Simulation summary

Q: What does r2SCAN on HSE06 geometries give for the (Sr$_\text{Hf}$–N$_\text{O}$) defect complex in HZO [Pc, #7] (polar orthorhombic phase, Hf and Zr in alternate (001) planes, charge +2, spin 1/2, on the O site with 2 Hf and 1 Zr at a mean 2.11 Å, about C1 symmetry, nucleus: O with 1 N at 1.35 Å, 2 Hf at 2.35 Å and 2 Zr at 2.48 to 2.51 Å, 1.35 Å from the atom with the most spin) (remark: in a test radical the isotropic part was over 25% off the all-electron value)?
A: The a$_{iso}$(¹⁷O) is -27.1 MHz and the ¹⁷O dipolar hyperfine coupling T (A∥ = a$_{iso}$ + 2T) is -30.8 MHz.

Q: What does harmonic transition-state theory on rev-vdW-DF2 give for SiH$_{3}$CH$_{3}$(a) → CH$_{3}$(a) + SiH$_{3}$(a) on Si-terminated NbSi$_{2}$(10-12) with 3.9 adsorbed N(CH$_{3}$)$_{2}$ per nm² (lateral cell area: 1.53 nm²) (remark: this method missed its lab check on clean surfaces' barriers; the surface itself rearranges; the layer rearranges into a higher form than its reference, and a lower one may exist)?
A: The 300 °C reverse rate constant per site at unit coverages, log10(k/s⁻¹) is -6.0 and the log10 of the reactive sticking coefficient at 300 °C, neglecting site blocking by the layer is -20.1.

Q: What does rev-vdW-DF2//r2SCAN+rVV10 give for the reaction Zr(THF)2* + 4 F* → ZrF4(THF)2(g) at the added Zr atom (originally bonded to 6 F) on β-ZrF$_{4}$(100) plus one ZrF$_{4}$ formula unit (A = 1.54 nm² per surface cell) (remark: not checked against measurements; a state may be metastable)?
A: The desorption energy (E$_{des}$) of the etch product is 2.18 eV.

Q: What does DD-PBE0 on HSE06 geometries give for Se on O's site in monoclinic ZrO2 [P21/c] (charge -1, spin 1/2, on the O site with 3 Zr at a mean 2.09 Å, about C1 symmetry, nucleus: Zr with 7 O at 2.04 to 2.34 Å and 1 Se at 3.42 Å, 4.03 Å from the atom with the most spin) (remark: hardly checked against measurements for such a metal; the orbital term is left out, and may be large; the isotropic part lacks core polarization)?
A: The ⁹¹Zr dipolar hyperfine term T (A∥ = a$_{iso}$ + 2T) is 0.91 MHz.

Task: estimate the HSE06 result for cation-codoped polar orthorhombic ZrO$_{2}$ containing Ga (3.12% of cation sites) and V (3.12% of cation sites) (no applied stress, random alloy modelled by one Zr$_{30}$GaVO$_{64}$ SQS, single-domain, axis convention: 1 the longest axis, 3 parallel to P on the fluorite-referenced branch) (remark: not checked against measurements).
Answer: piezoelectric strain constant d$_{33}$ -1.9 pm/V, piezoelectric strain constant d$_{31}$ -8.7 pm/V, piezoelectric strain constant d$_{32}$ -2.1 pm/V, piezoelectric strain constant d$_{15}$ -9.9 pm/V, piezoelectric strain constant d$_{24}$ 9.2 pm/V and d33,f (clamped film, along c) -4.34 pm/V

Q: What does rev-vdW-DF2 on r2SCAN+rVV10 geometries give for the reaction Hf-O + H2S → Hf-SH + H-O of one molecule with one Hf-O bond in vitreous HfSiO$_{4}$ (single typical site: bond length 2.02 Å, Hf under attack with 6 O neighbors, departing O with 3 Hf neighbors and angles to the bond of 113° and 147°) (remark: barely checked against measurements; a learned potential made the glass; other bonds change too; probably about 0.2 eV too low, to judge by coupled cluster on molecules; the search is unsure in glasses with a metal; the attacked bond doesn't fully break; includes a lasting rearrangement of the glass)?
A: The barrier height ΔE‡ relative to the infinitely separated molecule and glass is 1.52 eV.

Q: What does ωB97X-D3(BJ) give for the protolytic elimination of HF from SiCl$_{3}$F + HCl to form SiCl$_{4}$ in the gas phase?
A: The reacting Si-F bond length in reactant 1 is 1.58 Å, the BO_Mayer(Si–F) of the reacting bond in reactant 1 is 1.18, the Si partial charge in the first reactant (Hirshfeld scheme) is 0.42 e, the reacting H-Cl bond distance in reactant 2 is 1.28 Å and the Mayer bond order of the second reactant's reacting hydrogen–chlorine bond is 0.99.

Task: estimate the r2SCAN+rVV10 result for the etch step (*O)2SiF2 + HF(g) + NH3(g) → (*O)SiF3 + *OH + NH3(g) (HF breaking the Si-O back bond, with NH3 as the proton's relay) on OH-terminated α-quartz SiO$_{2}$(0001) (9.7 geminal silanols/nm²) (A = 1.44 nm² per surface cell) (remark: this method missed its lab check on barriers; a barrierless path may exist; a higher saddle may lie on the way; the saddle covers only a later part of the step; the saddle covers only part of the step).
Answer: E$_{TS}$ − E$_{products}$(ads) 0.15 eV

Q: What does RPBE on r2SCAN+rVV10 geometries give for a wurtzite-type Al$_{0.86}$Sc$_{0.14}$N(0001) capacitor with N-terminated NbN(111) electrodes at zero bias (film thickness 8 cation layers, ordered zigzag chains of the minor cation, B1-NbN constrained to the film's in-plane lattice, one domain) (remark: not checked against measurements; an electrode reconstructed; an interface reacted)?
A: The normal component of the electric field within the film (negative if directed against the polarisation) is -3.2 MV/cm.

Task: estimate the DD-PBE0 on HSE06 geometries result for Hf on Al's site next to Hf on Al's site in alpha-Al2O3 [R-3c] (charge 0, spin 1, about Ci symmetry, nucleus: Al with 6 O at 1.84 to 2.01 Å, 3.57 Å from the atom with the most spin, mean of 2 alike) (remark: the ground state is unsure; the isotropic part lacks core polarization).
Answer: ²⁷Al Fermi contact coupling A$_{iso}$ 6.04 MHz and ²⁷Al anisotropic hyperfine constant b (A∥ = a + 2b) 0.44 MHz

Task: estimate the HSE06 result for a Si atom (bonded to 1 N at 1.71 Å and 3 Si at 2.30 to 2.39 Å; bonded to the added N; 0.8 Å into the Si from the interface) at a Si dangling bond (backed by three Si, a centre of the Pb family) with added NH2 (charge 0; 0.1 Å into the amorphous SiO2 from the interface) in a stack of SiO2 on Si(001) (model 3) (remark: one small model of the interface).
Answer: ground-state IAO charge of Si 0.43 e

Q: What does rev-vdW-DF2 give for an ordered monolayer of the thiol C10H5F17S (R-SH → RS* + ½ H2, R = 1H,1H,2H,2H-perfluorodecyl) on bare TiC(100) (remark: this kind of calculation missed its lab check)?
A: The grafting density σ with minimum energy per molecule (σ = 2.68, 3.06 or 3.57) is 2.68 molecules/nm².

Q: What does HISS give for V_O+H near the SiO$_{2}$/4H-SiC polar-face interfaces (a-SiO$_{2}$, 0.7 Å from interface 2 with the C-terminated (000-1) face of 4H-SiC) (remark: one site in one model; not checked against measurements)?
A: The defect passivation energy (products minus reactants) for a molecular H$_{2}$ reservoir, with E$_{F}$ midway between the VBM and CBM of 4H-SiC is -0.14 eV.

Q: What does HISS give for a Sc$_\text{Sn}$ center in cassiterite (tin dioxide) (total magnetic moment 2 μB for q = +1 and 1 μB for q = 0) (remark: this method missed its lab check)?
A: The donor level (+1/0) above E$_{v}$ is 0.97 eV and the donor level (+1/0) below E$_{c}$ is 3.08 eV.

Task: estimate the DD-r2SCAN result for the (Mg$_\text{Ga}$–Ga$_\text{As}$) defect complex in gallium arsenide (global-minimum configuration found for each charge state).
Answer: lowest diagonal component of the elastic dipole tensor in its principal axes, for charge state -1 and a Fermi level at the valence band edge (positive if it swells the crystal) -2.1 eV, middle of the three eigenvalues of the elastic dipole P, charge state q = -1, Fermi level pinned at the VBM, P > 0 for expansion 9.0 eV and elastic dipole tensor, max. principal value (q = -1, E$_{F}$ at VBM, > 0 for expansion) 9.0 eV

Task: estimate the RPBE + harmonic transition-state theory on rescaled rev-vdW-DF2 geometries and vibrations result for inward diffusion of H at the Si/Ti-terminated C54-TiSi$_{2}$(131) surface (axes a < b < c, 1.4 H atoms/nm², from its most stable site on the surface to that up to 2.15 Å deep, no tunneling) (remark: not checked against measurements).
Answer: log₁₀ k (T = 200 °C, k in s⁻¹) 4.0, log₁₀ k (T = 300 °C, k in s⁻¹) 5.6 and log₁₀ k (T = 400 °C, k in s⁻¹) 6.8